When the Ti-V-Fe-Ru compound TiVFeRu (No. 99) is calculated with r2SCAN, the colour CIELAB (L*) is 80, the colour CIELAB (a*) is 0.00, the colour CIELAB (b*) is -1 and the colour CIELAB (C*) is 1.
We ran r²SCAN+U+rVV10 shifted to the HSE06 gap on the lead manganese tin chloride PbMnSn<sub>2</sub>Cl<sub>8</sub> (No. 2) and found that its refractive index at 589 nm (at 19° from a) is 2.11, its refractive index at 589 nm (at 8° from b) is 2.15 and its refractive index at 589 nm (at 15° from c) is 2.17.
We ran r2SCAN on the Ba-Mg-Au-Zn compound Ba<sub>2</sub>MgAu<sub>4</sub>Zn<sub>3</sub> (No. 115) and found that its theoretical band gap is 0.00 eV.
When the Ca-Ru-Ir-Ga compound CaRuIr<sub>2</sub>Ga<sub>4</sub> (No. 166) is calculated with r2SCAN, the reflectance (450 nm) is 49 %, the reflectance (550 nm) is 49 %, the reflectance (633 nm) is 52 % and the reflectance (650 nm) is 52 %.
When the molybdenum cobalt boride Mo<sub>3</sub>CoB<sub>3</sub> (No. 63) is calculated with r2SCAN, the elastic constant (C11) is 550 GPa, the elastic constant (C12) is 221 GPa, the elastic constant (C13) is 217 GPa, the elastic constant (C22) is 588 GPa, the elastic constant (C23) is 163 GPa and the elastic constant (C33) is 607 GPa.
When the rubidium lithium bromide Rb<sub>2</sub>Li<sub>3</sub>Br<sub>5</sub> (No. 12) is calculated with r²SCAN+rVV10, the field gradient Vzz (Rb) is -1.85 ×10²¹ V/m², the field gradient's asymmetry (Rb) is 0.48, the quadrupole coupling size (Rb) is 5.99 MHz and the highest NQR line (Rb) is 3.11 MHz.
We ran r²SCAN+rVV10 on Cs2LiTlBr5 (Cmc21) and found that its mean Bader charge (Cs) is 0.84 e, its mean Bader charge (Li) is 0.92 e, its mean Bader charge (Tl) is 0.85 e and its mean Bader charge (Br) is -0.69 e.
We ran r2SCAN on the Ba-Sr-Au-Sn compound BaSr<sub>2</sub>Au<sub>8</sub>Sn<sub>3</sub> (No. 12) and found that its field gradient Vzz (Ba) is -5.08 ×10²¹ V/m², its field gradient's asymmetry (Ba) is 0.65, its quadrupole coupling size (Ba) is 29.0 MHz, its highest NQR line (Ba) is 15.5 MHz, its field gradient Vzz (Sr) is 1.29 ×10²¹ V/m² and its field gradient's asymmetry (Sr) is 0.36.